Calculated properties

monoclinic Sn4Co3Au (space group P2/m) | DFT (PBEsol) | calculated VBM–CBM gap: 0.0 eV
C (space group Fd-3m), (110) surface, 8.8 Å film, hydrogen-capped | HSE06@PBE | calculated VBM–CBM gap: 2.8 eV; vs observed: bulk C (diamond, Fd-3m): band gap = 5.48 eV (298 K)
FeB-type hafnium monosilicide, (100) facet, 3.4 Å film | r2SCAN+rVV10 | calculated VBM–CBM gap: 0.0 eV
monoclinic SnGeBr2I2 (space group P2/m), atomically thin sheet, 2 layers | rVV10 | calculated VBM–CBM gap: 1.6 eV
alpha-germanium(II) telluride, (11-20) facet, 10.4 Å film | HSE06@PBE | calculated VBM–CBM gap: 0.8 eV; vs observed: bulk GeTe (R3m): optical gap = 0.8 eV (crystalline, approximate absorption edge, probably Burstein-shifted above the true gap)
zinc-blende AlAs (space group F-43m) | GW (G₀W₀@PBE) | calculated VBM–CBM gap: 1.9 eV; vs observed: band gap = 2.2 eV (zinc blende, 300 K)
ZrAl3 (zirconium trialuminide), (100)-oriented slab, about 8 Å thick, with Ir for the outermost Al | DFT (PBE) | calculated VBM–CBM gap: 0.0 eV
hexagonal Cs3HBr2 (space group P-6m2), (11-20) facet, 4.9 Å film | HSE06@PBE | calculated VBM–CBM gap: 3.6 eV
orthorhombic ZnMgSiO4 (space group Imma) | hybrid DFT (HSE06) | calculated VBM–CBM gap: 5.1 eV
2H-LiNbS2 (space group P63/mmc), (10-10) surface, 11.5 Å film | DFT (PBEsol) | calculated VBM–CBM gap: 0.0 eV
hexagonal Zn4KAsO3 (space group P-6m2) | hybrid DFT (HSE06) | calculated VBM–CBM gap: 0.8 eV
orthorhombic WGeSi (space group Cmcm) | DFT-LDA | calculated VBM–CBM gap: 0.0 eV